Computed values

| compound | symmetry | theory | remark | maximum zone-center phonon frequency (no LO-TO splitting) [cm^-1] |
|---|---|---|---|---|
| InGaAl3P5 | R3m | PET-OMat-S (machine-learned potential) | without LO-TO splitting | 454 |
| Au5Zn2Al2 | C2/m, no. 12 | PET-OMAD-S (machine-learned potential) | without LO-TO splitting | 279 |
| Fe2CoNi2 | R-3m | PET-OMat-S (machine-learned potential) | without LO-TO splitting | 288 |
| PdAu6In2 | C2/m, no. 12 | DFT (PBEsol) | without LO-TO splitting | 151 |
| Sc2TiAs3 | I4/mmm, no. 139 | SevenNet-0 (machine-learned potential) | without LO-TO splitting | 227 |
| AgCu9 | P4/m, no. 83 | EAM (force field) | without LO-TO splitting | 250 |
| TiTaSi | P4/nmm | DFT (PBEsol) | without LO-TO splitting | 429 |
| Au3Ag2In2 | C2/m, no. 12 | MACE-MPA-0 (machine-learned potential) | without LO-TO splitting | 145 |
| IrRh2Zn | I-4m2, no. 119 | DFT (PBEsol) | without LO-TO splitting | 252 |
| ScRuPtSn | I-4m2 | PET-OMat-S (machine-learned potential) | without LO-TO splitting | 254 |
| Fe3CoNi | P4mm, no. 99 | EAM (force field) | without LO-TO splitting | 294 |
| BaPd8P2 | C2/m, no. 12 | MACE-MPA-0 (machine-learned potential) | without LO-TO splitting | 323 |
| Y3Bi2S | P-3m1, no. 164 | SevenNet-0 (machine-learned potential) | without LO-TO splitting | 225 |
| WMo2AlN4 | P3m1, no. 156 | DFT (PBEsol) | without LO-TO splitting | 780 |
| Ag7Al3 | Pmm2, no. 25 | EAM (force field) | without LO-TO splitting | 260 |
| Ba4SnF10 | I4/m | SevenNet-l3i5 (machine-learned potential) | without LO-TO splitting | 301 |
| CaIn2Ir4Ge4 | I-42m, no. 121 | PET-OMAD-S (machine-learned potential) | without LO-TO splitting | 303 |
| CaAu2Al | R-3m, no. 166 | DFT (PBEsol) | without LO-TO splitting | 278 |
| BaHfAs2 | R-3m, no. 166 | DFT (PBEsol) | without LO-TO splitting | 195 |
| SrMgAg2Zn2 | P-3m1 | PET-MAD-S 1.6 (machine-learned potential) | without LO-TO splitting | 211 |
| Mn3Fe4Co2Ni | Pmmm, no. 47 | DFT (PBEsol) | doubtful; without LO-TO splitting | 287 |
| MnAlSi | P4/nmm, no. 129 | DFT (r2SCAN) | doubtful; without LO-TO splitting | 421 |
| MgPt5Ag2 | I4/mmm, no. 139 | DFT (PBEsol) | without LO-TO splitting | 298 |
| Ta3Ru2Al | P4/mmm, no. 123 | SevenNet-l3i5 (machine-learned potential) | without LO-TO splitting | 278 |